elementary step H2* + Cl* ⟶ HCl* + H* on Cl-precovered Ir(111) at 7.8 Cl per nm², 1.03 nm² cell by rev-vdW-DF2 (remark: the layer rearranges into a higher form than its reference, and a lower one may exist; the search may have missed a lower arrangement of the layer) → d(H–H) at the saddle point for the bond being cleaved 1.13 angstrom, TS H···Cl distance (bond formation) 1.52 angstrom, imaginary frequency of the transition state (magnitude, rigid slab) 558 cm⁻¹, transition-state net Bader charge of the adsorbate -0.10 e, ΔZPE‡ (forward) -0.08 eV
the reaction H2* → 2 H* on Al-terminated Al3Ta(110) precovered with 8.6 CH3 per nm², 1.4 nm² cell by rev-vdW-DF2 (remark: the layer has a lower arrangement that the search missed; the saddle is mainly another motion than the bond's breaking) → d(H–H) at the saddle point for the bond being cleaved 0.77 angstrom, imaginary frequency of the transition state (magnitude, rigid slab) 382 cm⁻¹, ΔZPE‡ (forward) 0.04 eV